DFT results

Calculations on CGaMnTi (P$\bar{6}$m2, no. 187) with WC yield an electronic density of states near the Fermi level (within about 0.2 eV) of 0.573 states/eV per atom, a spin polarization P close to the Fermi level of -30.16 %, a maximum local spin moment of 1.088 μB, a magnetocrystalline anisotropy energy (positive for an easy axis) of -0.036 meV per atom, a volumetric magnetocrystalline anisotropy K$_{mc}$ (positive for easy axis, negative for easy plane) of -0.483 MJ/m³ and a m$_L$ (most magnetic element) of 0.006 μB.
Calculations on VTaSiC3 (P3m1) with HSE12s yield an electronic density of states near the Fermi level (within about 0.2 eV) of 0.329 states/eV per atom.
Calculations on GaNi$_2$Pt (I$\bar{4}$m2, no. 119) (pressure: 2.5 GPa) with MS1 yield an electronic density of states near the Fermi level (within about 0.2 eV) of 1.308 states/eV per atom and an average v$_F$ of 2.167 10⁵ m/s.
Calculations on SrCd5Bi4 (P-3m1) with DFT (PBEsol) yield an electronic density of states near the Fermi level (within about 0.2 eV) of 0.273 states/eV per atom.
Calculations on Au$_2$Ni$_2$W (C2/m, no. 12) with DFT (PBEsol) yield an electronic density of states near the Fermi level (within about 0.2 eV) of 0.448 states/eV per atom.
With DFT (PBEsol), we obtain for CrRh$_5$ (Cmmm, no. 65) an electronic density of states near the Fermi level (within about 0.2 eV) of 0.971 states/eV per atom, a spin polarization P close to the Fermi level of 22.35 % and a maximum local spin moment of 1.277 μB.
Calculations on Ta4SnC2S (P-6m2) with mBEEF yield an electronic density of states near the Fermi level (within about 0.2 eV) of 0.351 states/eV per atom.
With r2SCAN meta-GGA, we obtain for Mo$_3$W$_5$ (P4/mmm, no. 123) (remark: doubtful) an electronic density of states near the Fermi level (within about 0.2 eV) of 0.408 states/eV per atom.
With DFT (PBEsol), we obtain for HfTi3Ge4 (Pmmm) (+3.38% shear strain between [100] and [010]) an electronic density of states near the Fermi level (within about 0.2 eV) of 0.555 states/eV per atom, an E$_{strained}$ − E$_{unstrained}$ of 2.216 meV per atom and a shear stress of 1.277 GPa.
With HSE06 hybrid DFT, we obtain for AlGaLa$_4$Ru$_4$ (C2, no. 5) (+2.4% isotropic strain within the (100) plane) an electronic density of states near the Fermi level (within about 0.2 eV) of 0.280 states/eV per atom, an E$_{strained}$ − E$_{unstrained}$ of 7.926 meV per atom and a mean in-plane stress σ$_∥$ (positive = tensile) of 2.457 GPa.
Calculations on RhSn (P2$_1$3, no. 198) with r2SCAN meta-GGA yield an electronic density of states near the Fermi level (within about 0.2 eV) of 0.273 states/eV per atom.
Calculations on Fe2Ir4Cu3 (C2/m) with r2SCAN meta-GGA yield an electronic density of states near the Fermi level (within about 0.2 eV) of 0.894 states/eV per atom, a spin polarization P close to the Fermi level of 17.71 % and a maximum local spin moment of 3.009 μB.
With SCAN+rVV10, we obtain for AlRh$_5$Zn$_4$ (P4/mmm, no. 123) an electronic density of states near the Fermi level (within about 0.2 eV) of 0.447 states/eV per atom.
With DFT-LDA, we obtain for CoFe$_4$IrSi$_2$ (P$\bar{4}$m2, no. 115) an electronic density of states near the Fermi level (within about 0.2 eV) of 0.576 states/eV per atom, a spin polarization P close to the Fermi level of -14.07 % and a maximum local spin moment of 2.576 μB.
Calculations on CuRu$_2$Zr$_3$ (P4/mmm, no. 123) (in the unit cell of Zr$_3$Fe$_2$Cu) with r2SCAN meta-GGA yield an electronic density of states near the Fermi level (within about 0.2 eV) of 0.545 states/eV per atom.
With DFT (PBEsol), we obtain for Ba$_2$CoNiSb$_2$ (P$\bar{6}$m2, no. 187) an electronic density of states near the Fermi level (within about 0.2 eV) of 1.087 states/eV per atom, a spin polarization P close to the Fermi level of -40.75 %, an arithmetic mean of the Voigt and Reuss shear moduli of 23.35 GPa, an aggregate Young's modulus Y (VRH) of 61.49 GPa, a C11 of 94.17 GPa and a C12 of 58.88 GPa.
With HSE06 hybrid DFT, we obtain for AgCo$_6$Ni (P4/mmm, no. 123) (remark: doubtful: the cell isn't fully relaxed) an electronic density of states near the Fermi level (within about 0.2 eV) of 0.305 states/eV per atom, a spin polarization P close to the Fermi level of -35.98 % and a maximum local spin moment of 2.173 μB.
Calculations on CdNi$_4$Y (F$\bar{4}$3m, no. 216) (-0.5% isotropic strain within the (001) plane) with r2SCAN meta-GGA yield an electronic density of states near the Fermi level (within about 0.2 eV) of 0.659 states/eV per atom, an E$_{strained}$ − E$_{unstrained}$ of 0.560 meV per atom and a mean in-plane stress σ$_∥$ (positive = tensile) of -1.095 GPa.
Calculations on Ba$_4$Ga$_3$Ge (Pmm2, no. 25) with DFT-LDA yield an electronic density of states near the Fermi level (within about 0.2 eV) of 1.057 states/eV per atom.
With AM05, we obtain for NbPt$_3$ (Pm$\bar{3}$m, no. 221) (uniaxial strain ε = -1.5% along [001]) an electronic density of states near the Fermi level (within about 0.2 eV) of 1.378 states/eV per atom and an average v$_F$ of 2.477 10⁵ m/s.
Calculations on CaGe$_2$P$_2$ (R$\bar{3}$m, no. 166) (-1.6% isotropic strain within the (0001) plane) with r2SCAN meta-GGA yield an electronic density of states near the Fermi level (within about 0.2 eV) of 0.081 states/eV per atom, an E$_{strained}$ − E$_{unstrained}$ of 5.654 meV per atom and a mean in-plane stress σ$_∥$ (positive = tensile) of -2.658 GPa.
With vdW-DF2, we obtain for InPdSb$_4$ (P4/mmm, no. 123) (in the unit cell of PdAgSb$_4$) an electronic density of states near the Fermi level (within about 0.2 eV) of 0.511 states/eV per atom.
Calculations on Ta6W (R-3) with optB88-vdW yield an electronic density of states near the Fermi level (within about 0.2 eV) of 1.141 states/eV per atom.
With TM, we obtain for Co$_3$Cu$_3$Sn$_2$ (Pmmm, no. 47) (uniaxial strain ε = +2% along [010]) an electronic density of states near the Fermi level (within about 0.2 eV) of 0.750 states/eV per atom, a spin polarization P close to the Fermi level of -37.53 % and a maximum local spin moment of 1.398 μB.
Calculations on Cr$_5$Ta$_3$ (Cmmm, no. 65) (uniaxial strain ε = -1.5% along [010]) with r2SCAN meta-GGA yield an electronic density of states near the Fermi level (within about 0.2 eV) of 0.698 states/eV per atom, an E$_{strained}$ − E$_{unstrained}$ of 1.838 meV per atom and a uniaxial normal stress (compression negative) of -2.666 GPa.
With HISS+SOC, we obtain for AgInPb$_5$ (P4/mmm, no. 123) an electronic density of states near the Fermi level (within about 0.2 eV) of 0.383 states/eV per atom.
Calculations on S$_4$SiY$_5$ (I4/m, no. 87) with HSE06 hybrid DFT yield an electronic density of states near the Fermi level (within about 0.2 eV) of 0.321 states/eV per atom.
With SCAN, we obtain for PSc$_5$Se$_4$ (I4/m, no. 87) (uniaxial strain ε = +1.6% along [100]) an electronic density of states near the Fermi level (within about 0.2 eV) of 0.462 states/eV per atom.
Calculations on CoGa$_4$La$_2$Ru$_3$ (P$\bar{4}$m2, no. 115) with PBEsol+SOC yield an electronic density of states near the Fermi level (within about 0.2 eV) of 0.537 states/eV per atom.
Calculations on In4SbTe3S (Cm) with r2SCAN meta-GGA yield an electronic density of states near the Fermi level (within about 0.2 eV) of 0.238 states/eV per atom.
Calculations on GaMnNiPt (F$\bar{4}$3m, no. 216) with r2SCAN meta-GGA yield an electronic density of states near the Fermi level (within about 0.2 eV) of 0.599 states/eV per atom, an average v$_F$ of 5.068 10⁵ m/s, a spin polarization P close to the Fermi level of -42.51 % and a maximum local spin moment of 3.857 μB.
With vdW-DF-C09, we obtain for ScPd2Ga4 (R-3m) (+2% uniaxial strain along [11-20], other dimensions held) an electronic density of states near the Fermi level (within about 0.2 eV) of 0.365 states/eV per atom.